Calculations on H2_ads → 2 H_ads on Ru(0001) (C2H5 precoverage = 5.9 nm⁻²) (1.02 nm² cell) with optB88-vdW//rev-vdW-DF2 (remark: not checked against measurements; a stray imaginary mode, so a lower structure may lie near; an adsorbed state may be short-lived) yield a reaction energy (each species adsorbed separately) of -0.88 eV. Calculations on interstitial H (charge +1; 4.8 Å into the amorphous SiO2 from the interface; nearest its centre are H at 0.0 Å, O at 1.1 Å and O at 1.4 Å) in a stack of SiO2/Si(001) (model 3) with PBEsol on HSE06 geometries (remark: atoms' shifts narrowly missed their lab check; one small model of the interface) yield an initial-state Si 2p binding-energy shift caused by the defect (one atom 2.5 Å from the defect's centre) of 1.13 eV, an initial-state O 1s binding-energy shift caused by the defect (one atom 2.7 Å from the defect's centre) of 1.10 eV, an initial-state O 1s binding-energy shift caused by the defect (one atom 2.8 Å from the defect's centre) of 0.96 eV, an initial-state O 1s binding-energy shift caused by the defect (one atom 3.0 Å from the defect's centre) of 0.82 eV, an initial-state Si 2p binding-energy shift caused by the defect (one atom 3.1 Å from the defect's centre) of 0.85 eV and an initial-state O 1s binding-energy shift caused by the defect (one atom 3.2 Å from the defect's centre) of 1.03 eV. With r2SCAN, we obtain for a single La impurity atom in glassy SiO2 with 1 OH group to 6 Si (charge +1, Fermi level at mid-gap, mean over cells' lowest sites) (remark: not checked against measurements; the glass is a bond-switching model) a solution energy (against bulk La) of -4.26 eV and a solution energy (against a free La atom) of -8.19 eV. With LAK ΔSCF on r2SCAN geometries, we obtain for an O atom (bonded to 3 Hf at 2.00 to 2.13 Å; 2.4 Å from the defect's centre; 4.1 Å into the amorphous HfO2 from the electrode's outer plane) at interstitial O (2.2 Å into the amorphous HfO2 from the electrode's outer plane) in a stack of amorphous HfO2 film with TaN(001) top and bottom electrodes and 4.8 × 10¹⁴ cm⁻² of extra oxygen (remark: atoms' shifts narrowly missed their lab check; one small model of the interface; the stack has a lower, rebuilt form; the shift's zero is unsure by a few tenths of an eV) a core-level O 1s binding-energy shift (relative to the mean line 3 to 5.5 Å from the metal in the amorphous HfO2 without the defect) of 0.11 eV. Calculations on an unsupported 8-cation-layer (101) slab cleaved from ferroelectric o-ZrO2 (Pca21) (polar axis c, with 3 HF taken up on each face per 37 Å² cell) with r2SCAN+rVV10 (remark: not checked against measurements; it may have no barrier to the lower form; only metastable) yield a spacing between cation layers 1 and 2 (counted from the polarization's positive face) of 1.553 Å, a spacing between cation layers 2 and 3 (counted from the polarization's positive face) of 1.940 Å, a spacing between cation layers 3 and 4 (counted from the polarization's positive face) of 1.847 Å, a spacing between cation layers 4 and 5 (counted from the polarization's positive face) of 1.847 Å, a spacing between cation layers 5 and 6 (counted from the polarization's positive face) of 1.819 Å and a spacing between cation layers 6 and 7 (counted from the polarization's positive face) of 1.894 Å. With r2SCAN+rVV10//rev-vdW-DF2, we obtain for platinum triiodide (No. 15) (remark: not checked against measurements) an energy of formation (from solid Pt and I₂ gas) of -0.49 eV/atom. With r2SCAN ΔSCF on r2SCAN+rVV10 geometries, we obtain for an O atom (bonded to C, and to Zn of the surface) of intact adsorbed acetic acid on hydroxylated wurtzite ZnO(0001), with 5.6 bridging OH per nm² (coverage 0.92 per nm²) (remark: the slab has an unscreened polarization field; the slab's own field lowers the top's lines by roughly 0.2 eV against the substrate's; at best metastable, as a reacted form is lower; a bond of the surface opens) a core-level O 1s binding energy (from the vacuum level of the adsorbate-free surface, calibrated to one measured line) of 533.79 eV, a core-level O 1s binding-energy shift (relative to the substrate's own line) of 0.52 eV and an initial-state part of the O 1s shift (relative to the substrate's own line) of -0.65 eV. Calculations on one cadmium atom on an unsupported, defect-free monolayer of 1T-HfSe2 (at the transition state for passing through) with r2SCAN+rVV10 yield a distance from the sheet's mid-plane of 0.07 Å, a Bader charge of Cd of 0.55 e, a shortest Cd-Se distance of 2.51 Å, a shortest Cd-Hf distance of 2.73 Å and a deformation energy of the sheet of 3.88 eV.